{"compound": "hydroxylated α-cristobalite SiO2(101) (single silanols, 4.9 OH/nm²)", "system": "band of the B-O stretch of O bonded to B and Si (one mode per cell) at the reacting site after the step O-H* + BCl3 → O-BCl2* + HCl, 1.6 nm² per periodic cell", "method": "rev-vdW-DF2", "remark": "the product may have lower forms", "average bond length for the stretching mode [Å]": 1.342}
{"compound": "hydroxylated monoclinic HfO2(-111), with 2.3 terminal OH and 2.3 bridging OH per nm²", "system": "band of the Hf-F stretch of F bonded to Hf and Mo (the higher in wavenumber of 2 such; 2 modes per cell) at the reacting site before the step O-MoF5* + H2O → O-MoF4(OH)* + HF (earlier: MoF6 binds at O-H and loses F as HF), 1.3 nm² cell", "method": "DFT-PBEsol", "remark": "other bonds also changed, which the equation doesn't show", "average bond length for the stretching mode [Å]": 2.078}
{"compound": "AlN(10-10) with NH2 and H coadsorbed one per site on all first-layer Al and N atoms respectively", "system": "band of the Al-N stretch of NH2 bonded to Al (one mode per cell) at the reacting site after the step N-H* + Hf(NEtMe)4 → N-Hf(NEtMe)3* + HNEtMe, 0.9 nm² per periodic cell", "method": "DFT-PBEsol", "remark": "the product may have lower forms", "average bond length for the stretching mode [Å]": 1.840}
{"compound": "clean Ru(0001)", "system": "band of the antisymmetric Ru-N stretch of N bonded to C and three Ru (2 modes per cell) at the reacting site after the step NMe2* → NMe* + CH3* (earlier: NMe2 is adsorbed alone), 1.0 nm² per periodic cell", "method": "DFT-PBEsol", "remark": "the product may have lower forms", "average bond length for the stretching mode [Å]": 2.005}
{"compound": "bare amorphous InGaZnO4", "system": "band of the symmetric C-H stretch of CH3 bonded to Al (the lower in wavenumber of 2 such; one mode per cell) at the reacting site before the step AlMe2* → AlMe* + Me* (earlier: AlMe3 monomer dissociates at its bond to Me), 1.2 nm² cell", "method": "rev-vdW-DF2", "remark": "one small patch, and a learned potential made the glass", "average bond length for the stretching mode [Å]": 1.109}
{"compound": "clean Mo(110)", "system": "band of the C-O stretch of O bonded to C and three Mo (one mode per cell) at the reacting site after the step W(CO)6 → W(CO)5* + CO*, 1.1 nm² per periodic cell", "method": "DFT-PBEsol", "remark": "the product may have lower forms", "average bond length for the stretching mode [Å]": 1.355}
{"compound": "clean Rh(111)", "system": "band of the antisymmetric Mo-F stretch of F bonded to Mo and Rh (the higher in wavenumber of 2 such; one mode per cell) at the reacting site after the step MoF6 → MoF5* + F*, 1.0 nm² per periodic cell", "method": "r²SCAN+rVV10", "remark": "the product may have lower forms", "average bond length for the stretching mode [Å]": 1.965, "Cartesian harmonic force constant k coupling the two atoms along their bond [eV/Å²]": 11.7}
{"compound": "NH2/NH-terminated β-Si3N4(0001) (6.0 NH2 nm⁻², 6.0 NH nm⁻²)", "system": "band of the antisymmetric Si-N stretch of NH bonded to two Si (the higher in wavenumber of 2 such; one mode per cell) at the reacting site after the step N-H* + Si(nPr)Cl3 → N-Si(nPr)Cl2* + HCl, 1.5 nm² per periodic cell", "method": "DFT-PBEsol", "remark": "the product may have lower forms", "average bond length for the stretching mode [Å]": 1.709}
{"compound": "bare Ni(111)", "system": "band of the symmetric Ni-Cl stretch of Cl bonded to three Ni (mixed with the motion of the slab's own bonds; one mode per cell) at the reacting site after the step MoO2Cl2 → MoO2Cl* + Cl*, 0.8 nm² cell", "method": "r²SCAN+rVV10", "remark": "the product may have lower forms", "average bond length for the stretching mode [Å]": 2.286, "Cartesian harmonic force constant k coupling the two atoms along their bond [eV/Å²]": 3.4, "weight of the assigned motion in the band [%]": 67}
{"compound": "unpassivated Ge(100) reconstructed into asymmetric dimers with p(2×2) periodicity", "system": "band of the symmetric C-H stretch of CH2 bonded to C and N (the higher in wavenumber of 2 such; 2 modes per cell) at the reacting site after the step Hf(NEtMe)4 → Hf(NEtMe)3* + NEtMe*, 1.3 nm² per periodic cell", "method": "rev-vdW-DF2", "remark": "the product may have lower forms", "average bond length for the stretching mode [Å]": 1.109}
{"compound": "GaN(10-10) with OH and H coadsorbed one per site on all first-layer Ga and N atoms respectively", "system": "band of the antisymmetric Ga-N stretch of NH bonded to three Ga (mixed with the Ga-O stretch of OH bonded to Ga; 11 modes per cell), 1.0 nm² per periodic cell", "method": "DFT-PBEsol", "average bond length for the stretching mode [Å]": 1.946}
{"compound": "one-third dissociated H2S monolayer on zinc-blende ZnS(110) (one molecule per surface Zn, fragments SH and H)", "system": "band of the S-H stretch of hydrogen-bonded SH2 bonded to Zn (the higher in wavenumber of 2 such; one mode per cell) at the reacting site after the step S-H* + SiMe3(NMe2) → S-SiMe3* + HNMe2, 1.2 nm² per periodic cell", "method": "DFT-PBEsol", "remark": "the product may have lower forms", "average bond length for the stretching mode [Å]": 1.432}
{"compound": "amorphous Al2O3 with a surface OH density of 7.2 nm⁻²", "system": "band of the O-H stretch of OH bonded to Al and Hf (one mode per cell) at the reacting site after the step O-H* + HfCl4 → O-HfCl3* + HCl, 1.1 nm² per periodic cell", "method": "rev-vdW-DF2", "remark": "one small patch, and a learned potential made the glass; other bonds also changed, which the equation doesn't show; the product may have lower forms", "average bond length for the stretching mode [Å]": 0.971}
{"compound": "clean Ir(111)", "system": "band of the Ti-N stretch of N bonded to two C and Ti (one mode per cell) at the reacting site after the step Ti(NMe2)4 → Ti(NMe2)3* + NMe2*, 1.0 nm² per periodic cell", "method": "rev-vdW-DF2", "remark": "the product may have lower forms", "average bond length for the stretching mode [Å]": 1.931}
{"compound": "Si(100)-(2×1), with one H on each dimer atom", "system": "band of the symmetric B-Cl stretch of Cl bonded to B (mixed with the Si-B stretch of B bonded to two Cl and Si; the higher in wavenumber of 2 such; one mode per cell) at the reacting site after the step Si-H* + BCl3 → Si-BCl2* + HCl, 1.2 nm² cell", "method": "rev-vdW-DF2", "remark": "the product may have lower forms", "average bond length for the stretching mode [Å]": 1.758}
{"compound": "clean Cu(110)", "system": "band of the symmetric Si-C stretch of CH3 bonded to Si (one mode per cell) at the reacting site after the step SiMe3(NMe2) → SiMe3* + NMe2*, 1.1 nm² per periodic cell", "method": "DFT-PBEsol", "remark": "the product may have lower forms", "average bond length for the stretching mode [Å]": 1.891}